Computed values

Task: estimate the r2SCAN+rVV10 result for La8SnBi4Te3 (R-3m).
Answer: Drude plasma frequency 2.80 eV, square root of the mean-square Fermi velocity 5.79 ×10⁵ m/s, product of electrical resistivity ρ and carrier mean free path λ 36.4 ×10⁻¹⁶ Ω m², ħω_p,min 2.79 eV, maximum plasma frequency 2.80 eV and ρ_0λ along the best axis 36.4 ×10⁻¹⁶ Ω m²

Q: What does DFT (r2SCAN) give for La3MnAl3Sn2 (P-62m)?
A: The Drude plasma frequency is 1.81 eV, the square root of the mean-square Fermi velocity is 2.58 ×10⁵ m/s, the product of electrical resistivity ρ and carrier mean free path λ is 41.2 ×10⁻¹⁶ Ω m², the ħω_p,min is 1.79 eV, the maximum plasma frequency is 1.86 eV and the ρ_0λ along the best axis is 39.3 ×10⁻¹⁶ Ω m².

Q: What does DFT (r2SCAN) give for monoclinic Au2IrCa6 (P2_1/c)?
A: The Drude plasma frequency is 2.32 eV, the square root of the mean-square Fermi velocity is 3.67 ×10⁵ m/s, the product of electrical resistivity ρ and carrier mean free path λ is 36.3 ×10⁻¹⁶ Ω m², the ħω_p,min is 1.79 eV, the maximum plasma frequency is 2.65 eV and the ρ_0λ along the best axis is 28.6 ×10⁻¹⁶ Ω m².

Q: What does DFT (r2SCAN) give for orthorhombic PtIrWNb (Pmmm)?
A: The Drude plasma frequency is 6.57 eV, the square root of the mean-square Fermi velocity is 7.66 ×10⁵ m/s, the product of electrical resistivity ρ and carrier mean free path λ is 9.13 ×10⁻¹⁶ Ω m², the ħω_p,min is 6.35 eV, the maximum plasma frequency is 6.68 eV and the ρ_0λ along the best axis is 8.75 ×10⁻¹⁶ Ω m².

Q: What does DFT (r2SCAN) give for Rh3InSnSe2 (R-3m)?
A: The Drude plasma frequency is 1.75 eV, the square root of the mean-square Fermi velocity is 3.31 ×10⁵ m/s, the product of electrical resistivity ρ and carrier mean free path λ is 60.3 ×10⁻¹⁶ Ω m², the ħω_p,min is 1.68 eV, the maximum plasma frequency is 1.79 eV and the ρ_0λ along the best axis is 58.3 ×10⁻¹⁶ Ω m².

Task: estimate the DFT (r2SCAN) result for Fe6CoPt (R-3m).
Answer: Drude plasma frequency 5.56 eV, square root of the mean-square Fermi velocity 5.62 ×10⁵ m/s, product of electrical resistivity ρ and carrier mean free path λ 12.4 ×10⁻¹⁶ Ω m², ħω_p,min 5.48 eV, maximum plasma frequency 5.71 eV and ρ_0λ along the best axis 12.4 ×10⁻¹⁶ Ω m²

Task: estimate the DFT (r2SCAN) result for trigonal Pd2YLaAs2 (P-3m1).
Answer: Drude plasma frequency 1.58 eV, square root of the mean-square Fermi velocity 3.27 ×10⁵ m/s, product of electrical resistivity ρ and carrier mean free path λ 76.6 ×10⁻¹⁶ Ω m², ħω_p,min 1.33 eV, maximum plasma frequency 1.69 eV and ρ_0λ along the best axis 72.1 ×10⁻¹⁶ Ω m²

Q: What does DFT (r2SCAN) give for monoclinic MnCoS4 (P2_1/c)?
A: The Drude plasma frequency is 1.13 eV, the square root of the mean-square Fermi velocity is 2.05 ×10⁵ m/s, the product of electrical resistivity ρ and carrier mean free path λ is 87.3 ×10⁻¹⁶ Ω m², the ħω_p,min is 0.94 eV, the maximum plasma frequency is 1.38 eV and the ρ_0λ along the best axis is 63.4 ×10⁻¹⁶ Ω m².

Task: estimate the r2SCAN+rVV10 result for monoclinic AuPtBaSb2 (P2_1/m).
Answer: Drude plasma frequency 3.71 eV, square root of the mean-square Fermi velocity 5.19 ×10⁵ m/s, product of electrical resistivity ρ and carrier mean free path λ 20.2 ×10⁻¹⁶ Ω m², ħω_p,min 2.49 eV, maximum plasma frequency 4.45 eV and ρ_0λ along the best axis 14.7 ×10⁻¹⁶ Ω m²

Task: estimate the DFT (r2SCAN) result for Sc4BSeS2 (I-4m2).
Answer: Drude plasma frequency 3.41 eV, square root of the mean-square Fermi velocity 5.69 ×10⁵ m/s, product of electrical resistivity ρ and carrier mean free path λ 24.3 ×10⁻¹⁶ Ω m², ħω_p,min 2.92 eV, maximum plasma frequency 3.64 eV and ρ_0λ along the best axis 22.4 ×10⁻¹⁶ Ω m²

Q: What does DFT (r2SCAN) give for tetragonal Zn4ScBa3 (P4/mmm)?
A: The Drude plasma frequency is 3.80 eV, the square root of the mean-square Fermi velocity is 5.05 ×10⁵ m/s, the product of electrical resistivity ρ and carrier mean free path λ is 17.7 ×10⁻¹⁶ Ω m², the ħω_p,min is 2.23 eV, the maximum plasma frequency is 4.38 eV and the ρ_0λ along the best axis is 13.6 ×10⁻¹⁶ Ω m².

Task: estimate the DFT (r2SCAN) result for cubic IrCo3 (Pm-3m).
Answer: Drude plasma frequency 6.83 eV, square root of the mean-square Fermi velocity 5.23 ×10⁵ m/s, product of electrical resistivity ρ and carrier mean free path λ 6.36 ×10⁻¹⁶ Ω m² and current spin polarisation P 10 %

Task: estimate the DFT (r2SCAN) result for monoclinic AlAu2Ba2 (C2/m).
Answer: Drude plasma frequency 2.52 eV, square root of the mean-square Fermi velocity 3.54 ×10⁵ m/s, product of electrical resistivity ρ and carrier mean free path λ 30.5 ×10⁻¹⁶ Ω m², ħω_p,min 1.62 eV, maximum plasma frequency 2.96 eV and ρ_0λ along the best axis 24.4 ×10⁻¹⁶ Ω m²

Task: estimate the DFT (r2SCAN) result for MgZr4Ir5 (P4/mmm).
Answer: Drude plasma frequency 5.22 eV, square root of the mean-square Fermi velocity 5.77 ×10⁵ m/s, product of electrical resistivity ρ and carrier mean free path λ 10.7 ×10⁻¹⁶ Ω m², ħω_p,min 1.68 eV, maximum plasma frequency 6.28 eV and ρ_0λ along the best axis 7.43 ×10⁻¹⁶ Ω m²

Task: estimate the DFT (r2SCAN) result for hexagonal VGaS2 (P-6m2).
Answer: Drude plasma frequency 2.82 eV, square root of the mean-square Fermi velocity 3.49 ×10⁵ m/s, product of electrical resistivity ρ and carrier mean free path λ 23.7 ×10⁻¹⁶ Ω m², ħω_p,min 2.41 eV, maximum plasma frequency 3.00 eV and ρ_0λ along the best axis 19.9 ×10⁻¹⁶ Ω m²

Task: estimate the DFT (r2SCAN) result for Sr4Au3Al (Pmm2).
Answer: Drude plasma frequency 3.22 eV, square root of the mean-square Fermi velocity 4.07 ×10⁵ m/s, product of electrical resistivity ρ and carrier mean free path λ 21.6 ×10⁻¹⁶ Ω m², ħω_p,min 2.30 eV, maximum plasma frequency 3.85 eV and ρ_0λ along the best axis 16.2 ×10⁻¹⁶ Ω m²

Q: What does DFT (r2SCAN) give for Y4CoIr (C2/c)?
A: The Drude plasma frequency is 1.87 eV, the square root of the mean-square Fermi velocity is 2.49 ×10⁵ m/s, the product of electrical resistivity ρ and carrier mean free path λ is 38.6 ×10⁻¹⁶ Ω m², the ħω_p,min is 1.47 eV, the maximum plasma frequency is 2.18 eV and the ρ_0λ along the best axis is 30.0 ×10⁻¹⁶ Ω m².

Q: What does DFT (r2SCAN) give for tetragonal Sn2AlNb5 (I4/mcm)?
A: The Drude plasma frequency is 2.91 eV, the square root of the mean-square Fermi velocity is 3.18 ×10⁵ m/s, the product of electrical resistivity ρ and carrier mean free path λ is 20.6 ×10⁻¹⁶ Ω m², the ħω_p,min is 2.49 eV, the maximum plasma frequency is 3.60 eV and the ρ_0λ along the best axis is 15.6 ×10⁻¹⁶ Ω m².

Task: estimate the DFT (r2SCAN) result for tetragonal In2AuNb (P4/mmm).
Answer: Drude plasma frequency 4.24 eV, square root of the mean-square Fermi velocity 7.34 ×10⁵ m/s, product of electrical resistivity ρ and carrier mean free path λ 22.2 ×10⁻¹⁶ Ω m², ħω_p,min 4.22 eV, maximum plasma frequency 4.25 eV and ρ_0λ along the best axis 21.6 ×10⁻¹⁶ Ω m²

Task: estimate the r2SCAN+rVV10 result for cubic Cr4InCuTe8 (F-43m).
Answer: Drude plasma frequency 0.59 eV, square root of the mean-square Fermi velocity 2.50 ×10⁵ m/s, product of electrical resistivity ρ and carrier mean free path λ 438 ×10⁻¹⁶ Ω m² and current spin polarisation P -42 %

Q: What does DFT (r2SCAN) give for orthorhombic NiFe2 (Cmcm)?
A: The Drude plasma frequency is 6.50 eV, the square root of the mean-square Fermi velocity is 5.05 ×10⁵ m/s, the product of electrical resistivity ρ and carrier mean free path λ is 8.56 ×10⁻¹⁶ Ω m², the ħω_p,min is 6.32 eV, the maximum plasma frequency is 6.72 eV and the ρ_0λ along the best axis is 7.05 ×10⁻¹⁶ Ω m².

Task: estimate the DFT (r2SCAN) result for orthorhombic Ru2CaCP (Cmcm).
Answer: Drude plasma frequency 3.39 eV, square root of the mean-square Fermi velocity 3.98 ×10⁵ m/s, product of electrical resistivity ρ and carrier mean free path λ 18.3 ×10⁻¹⁶ Ω m², ħω_p,min 3.23 eV, maximum plasma frequency 3.69 eV and ρ_0λ along the best axis 15.9 ×10⁻¹⁶ Ω m²

Task: estimate the DFT (r2SCAN) result for orthorhombic MoVB3 (Cmcm).
Answer: Drude plasma frequency 5.15 eV, square root of the mean-square Fermi velocity 4.86 ×10⁵ m/s, product of electrical resistivity ρ and carrier mean free path λ 9.54 ×10⁻¹⁶ Ω m², ħω_p,min 4.11 eV, maximum plasma frequency 5.80 eV and ρ_0λ along the best axis 7.63 ×10⁻¹⁶ Ω m²

Q: What does DFT (r2SCAN) give for monoclinic AuZr2 (C2/m)?
A: The Drude plasma frequency is 3.24 eV, the square root of the mean-square Fermi velocity is 3.37 ×10⁵ m/s, the product of electrical resistivity ρ and carrier mean free path λ is 16.7 ×10⁻¹⁶ Ω m², the ħω_p,min is 2.93 eV, the maximum plasma frequency is 3.58 eV and the ρ_0λ along the best axis is 13.5 ×10⁻¹⁶ Ω m².

Task: estimate the DFT (r2SCAN) result for hexagonal Sn3PdRh2Sc3 (P-62m).
Answer: Drude plasma frequency 2.97 eV, square root of the mean-square Fermi velocity 4.85 ×10⁵ m/s, product of electrical resistivity ρ and carrier mean free path λ 29.4 ×10⁻¹⁶ Ω m², ħω_p,min 1.80 eV, maximum plasma frequency 4.46 eV and ρ_0λ along the best axis 15.2 ×10⁻¹⁶ Ω m²

Task: estimate the DFT (r2SCAN) result for tetragonal CdPd2Yb2 (P4/mbm).
Answer: Drude plasma frequency 3.38 eV, square root of the mean-square Fermi velocity 3.25 ×10⁵ m/s, product of electrical resistivity ρ and carrier mean free path λ 15.5 ×10⁻¹⁶ Ω m², ħω_p,min 3.37 eV, maximum plasma frequency 3.39 eV and ρ_0λ along the best axis 14.5 ×10⁻¹⁶ Ω m²

Task: estimate the DFT (r2SCAN) result for tetragonal SnNbY (P4/nmm).
Answer: Drude plasma frequency 3.39 eV, square root of the mean-square Fermi velocity 5.15 ×10⁵ m/s, product of electrical resistivity ρ and carrier mean free path λ 23.6 ×10⁻¹⁶ Ω m², ħω_p,min 2.16 eV, maximum plasma frequency 3.86 eV and ρ_0λ along the best axis 18.9 ×10⁻¹⁶ Ω m²

Q: What does DFT (r2SCAN) give for Sr2YIrO6 (Fm-3m)?
A: The Drude plasma frequency is 2.10 eV, the square root of the mean-square Fermi velocity is 2.86 ×10⁵ m/s, the product of electrical resistivity ρ and carrier mean free path λ is 34.4 ×10⁻¹⁶ Ω m² and the current spin polarisation P is -100 %.

Q: What does DFT (r2SCAN) give for orthorhombic Ir3RhV2 (Cmmm)?
A: The Drude plasma frequency is 4.47 eV, the square root of the mean-square Fermi velocity is 4.05 ×10⁵ m/s, the product of electrical resistivity ρ and carrier mean free path λ is 11.1 ×10⁻¹⁶ Ω m², the ħω_p,min is 3.84 eV, the maximum plasma frequency is 5.01 eV and the ρ_0λ along the best axis is 9.23 ×10⁻¹⁶ Ω m².

Q: What does DFT (r2SCAN) give for monoclinic Zr4MgSe8 (C2/m)?
A: The Drude plasma frequency is 2.94 eV, the square root of the mean-square Fermi velocity is 4.64 ×10⁵ m/s, the product of electrical resistivity ρ and carrier mean free path λ is 27.3 ×10⁻¹⁶ Ω m², the ħω_p,min is 0.84 eV, the maximum plasma frequency is 3.61 eV and the ρ_0λ along the best axis is 18.0 ×10⁻¹⁶ Ω m².

Q: What does DFT (r2SCAN) give for monoclinic V5NbC3 (C2/m)?
A: The Drude plasma frequency is 3.49 eV, the square root of the mean-square Fermi velocity is 2.88 ×10⁵ m/s, the product of electrical resistivity ρ and carrier mean free path λ is 12.3 ×10⁻¹⁶ Ω m², the ħω_p,min is 3.22 eV, the maximum plasma frequency is 3.79 eV and the ρ_0λ along the best axis is 10.8 ×10⁻¹⁶ Ω m².

Q: What does DFT (r2SCAN) give for rhombohedral Al3TiY2 (R-3m)?
A: The Drude plasma frequency is 1.55 eV, the square root of the mean-square Fermi velocity is 2.68 ×10⁵ m/s, the product of electrical resistivity ρ and carrier mean free path λ is 60.0 ×10⁻¹⁶ Ω m², the ħω_p,min is 1.47 eV, the maximum plasma frequency is 1.59 eV and the ρ_0λ along the best axis is 57.7 ×10⁻¹⁶ Ω m².